## YMgGaO4 in Pnma
r2SCAN results
formation energy: -2.94 eV/atom

## Cd1 Cu1 Ge1 O4 in P2_1/c
HSE06 results
formation energy: -1.27 eV/atom

## titanium zinc antimonide (Ti2ZnSb3) in Fmm2
r2SCAN results
formation energy: -0.19 eV/atom

## Rb3LiHf11Te24 in P-1
r²SCAN+rVV10 results
formation energy: -1.01 eV/atom

## niobium nickel telluride (NbNiTe2) in Pmna
r²SCAN+rVV10 results
formation energy: -0.49 eV/atom

## Zr3O3N2 in P-1
r2SCAN results
formation energy: -2.87 eV/atom

## Al2 Ge2 Te5 in P-3m1
r²SCAN+D4 results
formation energy: -0.27 eV/atom

## manganese titanium oxide (MnTi3O6) in I4_1/amd
r2SCAN results
formation energy: -2.95 eV/atom

## F2 Ga6 O10 Sn1 in C2/m
rev-vdW-DF2 results
formation energy: -2.01 eV/atom

## AlAs in Pbca
HSE06 results
formation energy: -0.54 eV/atom
measured: AlAs (cubic, F-43m): formation enthalpy -116.3 kJ/mol (298 K)

## Sm6MoO12 in R-3
r²SCAN+rVV10 results
formation energy: -3.51 eV/atom

## intermetallic NiIr3Pt3Ag3 in R-3m
r2SCAN results
formation energy: 0.16 eV/atom